Computed values

Ga₄SnSb₂Te (space group Fmm2), Fmm2 order / r2SCAN / total energy with respect to the I4̄2m-ordered phase 15.33 meV/atom
Mn₄FeNi₃ (space group Pmmm), +1% uniaxial strain along [010] / PBEsol / DOS within ~0.2 eV of E_F 0.936 states/eV per atom / degree of spin polarisation around E_F 3.89 % / max. atomic spin moment m_s 3.405 μ_B / strain energy E_s 0.622 meV/atom / axial stress under uniaxial loading (tensile positive) 1.780 GPa
NaScS2 (space group R-3m), -3% uniaxial strain along [11-20] / QSGW / calculated direct gap E_g,dir 4.775 eV
LaYLu₂O₆ (space group P4/mmm) / mBEEF / calculated direct gap E_g,dir 1.645 eV
NbTi₂SiC₄ (space group P3m1) / MACE-MPA-0 (machine-learned potential) / bulk modulus K 153 GPa
Fe₄CoGa₅ (space group P4/mmm) / SevenNet-l3i5 (machine-learned potential) / average volume per atom 12 Å3/atom
Ba₃CaRu₂S₉ (space group P3̄m1) / SCAN / DOS within ~0.4 eV of E_F 0.719 states/eV per atom
Mn5Rh (space group Cmmm) / r2SCAN / density 7.355 g/cc / mean NN distance 2.686 Å / a 3.909 Å / b lattice parameter 11.18 Å / c lattice constant 3.900 Å / average of the 12 shortest interatomic distances from the Rh site 2.714 Å